{"compound": "hexagonal close-packed titanium", "system": "substitutional Mg atom", "method": "DFT (PBEsol)", "remark": "this method missed its lab check", "change in defect formation energy at -1.5% volumetric strain under hydrostatic deformation [meV]": 30, "change in defect formation energy at +1.5% volumetric strain under hydrostatic deformation [meV]": -32, "formation energy shift under -2% in-plane biaxial strain on (001) [meV]": 30, "formation energy shift under +2% in-plane biaxial strain on (001) [meV]": -27, "change in defect formation energy at -1% strain under uniaxial stress along [100] [meV]": 6, "change in defect formation energy at +1% strain under uniaxial stress along [100] [meV]": -1}
{"compound": "an O vacancy with added H and F near the interface of amorphous HfO2 on amorphous In3GaZn2O8", "system": "0.5 Å into the amorphous In3GaZn2O8 from interface 1", "method": "DFT (r2SCAN)", "remark": "one site in one model; shallow levels aren't counted", "thermodynamically stable charge state for all Fermi levels in the gap of amorphous In3GaZn2O8 [e]": 2}
{"compound": "gas-phase reaction WOF4(AsH3) → WOF4 + AsH3", "method": "a collision-limit estimate on ωB97M-V//PBE0-D3(BJ)", "remark": "not checked against measurements", "upper bound on log10(k∞/s⁻¹) at 200 °C": 12.3, "upper bound on log10(k∞/s⁻¹) at 300 °C": 13.0}
{"compound": "gaseous Hf(CF3)(OMe)3", "system": "name: trimethoxo(trifluoromethyl)hafnium", "method": "B2GP-PLYP-D3(BJ)//ωB97X-D3(BJ)", "remark": "not checked against measurements; the ion is at best metastable", "vertical detachment energy (VDE) of the anion [eV]": 1.33}
{"compound": "gas-phase dissociative ionization e⁻ + AlMe(NiPr2) → AlMe + NiPr2⁺ (rearranged) + 2 e⁻", "method": "PBE0-D3(BJ)//ωB97X-D3(BJ)", "remark": "not checked against measurements", "thermochemical threshold at 0 K [eV]": 7.50}
{"compound": "pseudomorphic Cu on Co(0001)", "method": "r2SCAN+rVV10", "remark": "this method missed its lab check on wetting", "differential formation energy per atom of monolayer 1, unstrained bulk metal reference (wetting if negative) [eV]": -0.08, "ΔEf (ML 2) per atom vs. unstrained bulk metal [eV]": -0.02, "ΔEf (ML 3) per atom vs. unstrained bulk metal [eV]": 0.01, "energy per unit area to cover the bare substrate with one monolayer taken from the bulk metal [J/m^2]": -0.24, "monolayer binding energy per adatom, relative to atoms in vacuum, for the first ML (> 0 if bound) [eV]": 4.21, "first-monolayer subsurface energy relative to the surface overlayer, per atom (negative if burial is favoured) [eV]": 0.42}
{"compound": "monoclinic Nb6C5", "space_group": "C2/m", "system": "r2SCAN structure, axes c < a < b", "method": "r2SCAN + SOC", "product of bulk resistivity and electron mean free path ρ0λ (constant λ, conductivity averaged over directions) [×10⁻¹⁶ Ω m²]": 16.5}
{"compound": "Co_3 cluster on bare TaN(100) with a distorted cubic structure of the substrate", "system": "putative global minimum, unreacted with the surface", "method": "DFT (PBEsol)", "remark": "the same calculation in r2SCAN+rVV10 missed its lab check; a soft, vacancy-free slab, unlike the real crystal", "per-atom dissociation energy of the supported cluster into isolated adatoms [eV]": 0.52, "reaction energy for cluster(N) → cluster(N−1) + isolated adatom, all adsorbed [eV]": 0.72, "excess energy per atom relative to the bulk metal [eV]": 1.40, "cohesive energy per atom of the adsorbed cluster, including its bonding to the surface, vs. free atoms (positive = bound) [eV]": 4.42}
{"compound": "Cu2O(100) with 5.6 bridging OH per nm² (a model of copper's native oxide)", "system": "reaction O-H* + Ru(cymene)(chd) → O-Ru(chd)(cymene·H)* (Ru(cymene)(chd) = (1,3-cyclohexadiene)(p-cymene)ruthenium), 1.43 nm² cell, gas at 10 Pa", "method": "transition-state theory on HSE06-D3(BJ)//r2SCAN+rVV10", "remark": "r2SCAN+rVV10 missed its lab check on sticking probabilities; a lower path may exist; crowded by its periodic images; the product can fall back, so it assumes a further step that takes 1 s; with estimated vibrations", "log10 of the site-normalised net rate (s⁻¹) at 150 °C, parallel reactions not considered": -22.5, "log10 of the site-normalised net rate (s⁻¹) at 250 °C, parallel reactions not considered": -19.9, "log10 of the site-normalised net rate (s⁻¹) at 350 °C, parallel reactions not considered": -19.3, "log10 of the site-normalised net rate (s⁻¹) at 450 °C, parallel reactions not considered": -18.9}
{"compound": "gas-phase DEA pathway from GeH3(SiH3) to the fragment anion SiH3⁻ and its neutral counterpart GeH3", "method": "r2SCAN-D4//ωB97X-D3(BJ)", "remark": "not checked against measurements", "thermochemical threshold at 0 K [eV]": 1.66}
{"compound": "amorphous Si2N2O with surface coverages of 1.7 nm⁻² for NH2, 3.4 nm⁻² for OH and 3.4 nm⁻² for NH", "system": "reaction Ru(tmm)(CO)3 → RuC7H6O3* (in which the surface's Si-N bond parts; Ru(tmm)(CO)3 = tricarbonyl(trimethylenemethane)ruthenium), lateral cell area: 1.18 nm²", "method": "ωB97M-V//r2SCAN+rVV10", "remark": "r2SCAN+rVV10 missed its lab check on barriers; its edge-sharing tetrahedra may be unusually reactive; one patch of a glass that a learned potential made; the slab has a lower form", "activation barrier from the adsorbed state [eV]": 2.41, "energy of the transition state with respect to the separated reactants [eV]": 1.64}
{"compound": "amorphous oxide of In and Ga in the atomic ratio 1:1", "system": "In atom (bonded to 5 O; 3.51 Å from the defect) at interstitial H (charge -1; as H on metal; nearest metals In at 1.7 Å, In at 2.0 Å, Ga at 3.2 Å, Ga at 3.5 Å and In at 3.5 Å)", "method": "LAK on r2SCAN geometries", "remark": "such values missed their lab check, which had only other elements; a learned potential made the glass; usually not the lowest form at this charge; includes a lasting rearrangement of the glass", "nuclear quadrupole interaction constant C_Q(¹¹⁵In) [MHz]": 241}
{"compound": "Ag impurity at the coincidence interface of (111)-oriented Cu and (0001)-oriented Ru", "system": "areal solute density 1/0.72 nm⁻², commensurate 13:12 surface cells, θ = 16.1°, ε(Ru) = -2.7%, -2.7%", "method": "DFT (PBEsol)", "remark": "the same calculation in r2SCAN missed its lab check; an idealized interface, with no sites tried inside the Ru; the conductor would break within itself first", "Rice-Wang ΔW_sep per solute, solute retained on the cleaved Cu surface (< 0 embrittling) [eV]": -0.51}
{"compound": "amorphous mixed oxide of indium, gallium and zinc in the atomic proportions 4:1:1", "system": "In atom (bonded to 5 O; 3.00 Å from the defect) at an O vacancy holding one H (charge -1; as H on metal; the missing O was bonded to 4 In; nearest metals Ga at 1.7 Å, In at 1.7 Å, In at 1.8 Å, In at 3.2 Å and Zn at 3.6 Å)", "method": "LAK on r2SCAN geometries", "remark": "such values missed their lab check, which had only other elements; a learned potential made the glass; it may ionize in a larger cell; metals trap two of the electrons, and in HSE06 such forms are almost never as stable as charge +1; the sign means little, as η is near 1", "nuclear quadrupole interaction constant C_Q(¹¹⁵In) [MHz]": -376}
{"compound": "substitutional chlorine impurity (Cl_O) in an amorphous oxide of In and Zn in the atomic ratio 5:1", "system": "EF − E_CBM = 0, vs. ½Cl2 and ½O2", "method": "DD-PBE0", "remark": "a learned potential made the glass; not checked against measurements; the sites that gave a value needn't be typical; some sites trap no further electrons; some of its traps are shallow in r2SCAN, and may ionise in a larger cell", "σ of the defect formation energy E^f over all sampled sites for q = -1 [eV]": 0.55}
{"compound": "CuAu-I ordered InGaAs2", "space_group": "P-4m2", "system": "Sn on In's site, In and Ga in alternate (001) planes (the real alloy is mostly random), charge +1, atom: In with 4 As at 2.62 to 2.65 Å, 4.2 Å from the defect", "method": "PBEsol ΔSCF on r2SCAN geometries", "remark": "such values missed their lab check, which had only other elements; one k-point can split like atoms by about 0.3 eV", "ΔEB(In 3d) relative to the perfect crystal [eV]": 0.22}
{"compound": "α-quartz silicon(IV) oxide", "system": "P–As complex (P_Si–As_Si), charge -1, spin 1/2, about C1 symmetry, nucleus: O with 1 Si at 1.58 Å and 1 As at 2.07 Å, 2.07 Å from the atom with the most spin", "method": "hybrid DFT (HSE06)", "remark": "this charge is never the stable one; the sign means little, as η is near 1", "CQ(¹⁷O) [MHz]": 2.61, "asymmetry parameter η": 0.95}
{"compound": "V_O in a-InGaZnO4 (cooling rate 270 K/ps)", "system": "sample mean, EF at the conduction-band edge, referenced to ½O2", "method": "hybrid DFT (HSE06)", "remark": "a learned potential made the glass; not checked against measurements", "formation energy of the energetically most favourable site, charge +2 [eV]": 2.12, "formation energy of the energetically most favourable site, charge 0 [eV]": 2.36}
{"compound": "c-boron nitride", "system": "substitutional Be on the B site, charge state -1, free-carrier scattering neglected, defect concentration 1 × 10²⁰ cm⁻³", "method": "PBEsol (partly with r2SCAN force constants) + T-matrix and Boltzmann transport", "remark": "the same calculation in r2SCAN missed its lab check on dopants that give free carriers", "lattice thermal conductivity κL at 300 K in the mass-only approximation for defect scattering [W/(m·K)]": 863}
{"compound": "amorphous In-Ga-Zn oxide (In:Ga:Zn = 4:2:3)", "system": "O atom (bonded to 4 In; 2.46 Å from the defect) at an O vacancy holding two H (charge 0; as two H on metals; the missing O was bonded to 3 In; nearest metals In at 1.9 Å, In at 2.2 Å, In at 2.3 Å, Zn at 2.9 Å and Zn at 3.2 Å)", "method": "DFT (r2SCAN)", "remark": "not checked against measurements; a learned potential made the glass; with the core hole its sign may differ", "initial-state chemical shift of the O 1s binding energy from its mean in the defect-free film [eV]": 0.30, "O 1s binding energy shift in the initial-state approximation, relative to the same atom without the defect [eV]": -0.06}
{"compound": "PbTiO3(001) thin-film capacitor (polar tetragonal P4mm phase) with TiN(001) electrodes at zero bias (short circuit)", "system": "17 cation planes thick, ending in PbO, rock-salt TiN strained to fit the film, abrupt single-domain model, planes counted from the interface that the polarization points away from", "method": "r2SCAN+rVV10", "remark": "not checked against measurements; the electrode is strained by up to 8.1%", "out-of-plane polar cation–anion displacement δz in cation plane 7 [Å]": 0.48, "out-of-plane polar cation–anion displacement δz in cation plane 8 [Å]": 0.34, "out-of-plane polar cation–anion displacement δz in cation plane 9 [Å]": 0.48, "out-of-plane polar cation–anion displacement δz in cation plane 10 [Å]": 0.34, "out-of-plane polar cation–anion displacement δz in cation plane 11 [Å]": 0.47, "out-of-plane polar cation–anion displacement δz in cation plane 12 [Å]": 0.34}
{"compound": "palladium", "space_group": "Fm-3m", "system": "H–vacancy complex, exposed to H2 gas at 1 bar, equilibrium vacancy population, compound formation suppressed", "method": "DFT (r2SCAN)", "remark": "not checked against measurements; run without spin, though r2SCAN would give the crystal moments", "log10 of the hydrogen solubility (atoms per host atom) at 100 °C": -13.9, "log10 of the hydrogen solubility (atoms per host atom) at 400 °C": -8.9, "log10 of the hydrogen solubility (atoms per host atom) at 800 °C": -6.5}
{"compound": "inward diffusion of C at the Mo(110) surface", "system": "1.8 C atoms/nm², from its most stable site on the surface to that up to 2.15 Å deep", "method": "rev-vdW-DF2 + harmonic transition-state theory", "decimal logarithm of the rate constant k in reciprocal seconds at 200 °C": -4.6, "decimal logarithm of the rate constant k in reciprocal seconds at 300 °C": -1.6, "decimal logarithm of the rate constant k in reciprocal seconds at 400 °C": 0.6}
{"compound": "2H-moly disulfide", "system": "substitutional Mn on the Mo site", "method": "hybrid DFT (HSE06)", "remark": "this method missed its lab check", "q_max (stable charge states) [e]": 1}
{"compound": "Ag_4 cluster on the clean Ti-terminated TiN(111) surface", "system": "putative global minimum, unreacted with the surface", "method": "RPBE", "remark": "the same calculation in r2SCAN+rVV10 missed its lab check; a larger cell may hold a lower, longer shape; the program warned about an electronic state; the slab's magnetism may be an artefact", "per-atom dissociation energy of the supported cluster into isolated adatoms [eV]": 0.02, "reaction energy for cluster(N) → cluster(N−1) + isolated adatom, all adsorbed [eV]": 0.00, "excess energy per atom relative to the bulk metal [eV]": -0.50, "cohesive energy per atom of the adsorbed cluster, including its bonding to the surface, vs. free atoms (positive = bound) [eV]": 2.52, "E_2 + E_2 − EN (adsorbed clusters, N the total number of atoms) [eV]": -0.05}
{"compound": "O adsorbed on clean Cu(110), coverage 5.6 nm⁻²", "system": "removal of one surface atom as Cu(g), lateral cell area of 0.72 nm²", "method": "RPBE//r2SCAN+rVV10", "remark": "not checked against measurements; a rebuilt layer, which a real surface needn't reach; an upper bound", "energy of removal at the most favourable site found, using surface ligands where any are needed [eV]": 2.89}
{"compound": "gaseous CrOBr", "system": "name: bromooxochromium", "method": "PBE0-D3(BJ)//ωB97X-D3(BJ)", "remark": "not checked against measurements", "ionisation energy (vertical) [eV]": 9.31, "vertical electron affinity [eV]": 1.79, "adiabatic EA [eV]": 2.01, "vertical detachment energy (VDE) of the anion [eV]": 2.23}
{"compound": "gaseous NHCl2", "system": "name: dichloroamine", "method": "ωB97M-V//ωB97X-D3(BJ)", "ionisation energy (vertical) [eV]": 10.34}
{"compound": "aqueous-phase reaction between CH3C(O)OOH and GeHF2(SiH3) forming CH3COOH and GeHF2(OSiH3)", "system": "undissociated solutes at 1 mol L⁻¹ in pure water, no explicit solvent molecules", "method": "DLPNO-CCSD(T)/CBS//B3LYP-D4 plus ωB97M-V/SMD solvation", "remark": "checked against only a few measurements", "Gibbs free energy of reaction at 25 °C [kJ mol⁻¹]": -452.2}
{"compound": "the reaction SiCl2F2* → SiClF2* + Cl* on Si-terminated C49-TiSi2(021) (axes a < c < b)", "method": "r2SCAN+rVV10//rev-vdW-DF2", "remark": "the same calculation in rev-vdW-DF2 missed its lab check; the saddle is mainly another motion than the bond's breaking", "energy barrier for the surface reaction from the adsorbed initial state [eV]": 0.55, "transition-state level on the energy profile, with the gas-phase reactant as zero [eV]": 0.24}
{"compound": "charge-compensated Cd-doped tetragonal HfO2 (P42/nmc) with Cd on 9.38% of cation sites and vacancies on 4.69% of O sites", "system": "fully relaxed Hf29Cd3O61 supercell, one special quasi-random structure", "method": "HSE06 on r2SCAN+rVV10 geometries", "remark": "not checked against measurements; the tetragonal cell is distorted, and is tetragonal only on average", "HOMO energy relative to the polar Pca2_1 phase, anion-aligned [eV]": -0.05, "conduction band edge relative to that of the polar Pca21 phase, with levels aligned at the anions [eV]": 0.61}
{"compound": "gas-phase reaction GeMe2Cl2 → GeMeCl2 + Me", "method": "a collision-limit estimate on r2SCAN-D4//PBE0-D3(BJ)", "remark": "not checked against measurements", "upper bound on log10(k∞/s⁻¹) at 200 °C": -14.6, "upper bound on log10(k∞/s⁻¹) at 300 °C": -8.8, "upper bound on log10(k∞/s⁻¹) at 400 °C": -4.7}